{"compound": "Ti₅Rh₄Pt(101) surface", "space_group": "P4/mmm, #123", "system": "5.7-Å-thick slab", "method": "r2SCAN meta-GGA", "work function Φ [eV]": 4.12}
{"compound": "VRuNiGa", "space_group": "I4̄m2, #119", "method": "r2SCAN meta-GGA", "formation energy [eV/atom]": -0.38}
{"compound": "ordered GeSb₂S₀.₅Te₃.₅", "space_group": "Pm, #6", "system": "neutral antimony monovacancy (site 1 of 4), 28 atoms per supercell, pure elements as reference", "method": "HSE06 hybrid DFT", "remark": "doubtful: it includes the strain energy of another functional's geometry", "E_form [eV]": 1.13}
{"compound": "ZrTa₂Fe₃(101) surface", "space_group": "P4/mmm, #123", "system": "11.6-Å-thick slab", "method": "SevenNet-l3i5 (machine-learned potential)", "γ_surf [J/m2]": 2.10}
{"compound": "BSi₂P", "space_group": "I4̄2d, #122", "method": "HSE06 hybrid DFT", "elastic stiffness constant C44 [GPa]": 126.5, "Poisson's ratio νH in the Hill approximation": 0.176, "Vickers hardness predicted by an empirical model [GPa]": 16.06, "longitudinal wave speed cL in a polycrystal [km s⁻¹]": 10.02, "shear sound speed (polycrystalline) [km s⁻¹]": 6.280, "elastic Debye temperature θD [K]": 833.4}
{"compound": "W4Mo3", "space_group": "C2/m", "system": "(001) surface, 5.2 Å film", "method": "EAM (force field)", "γ_surf [J/m2]": 3.32}
{"compound": "NaLi2LaP2", "space_group": "P-3m1", "system": "(11-20) surface, 6.4 Å film", "method": "PET-OMat-S+D3(BJ) (machine-learned potential)", "γ_surf [J/m2]": 1.20}
{"compound": "Hf₈CN₅", "space_group": "P1, #1", "system": "nitrogen-site oxygen (site 4 of 5), 1/10 substitution", "method": "HSE06 hybrid DFT", "substitutional energy [eV]": -1.36}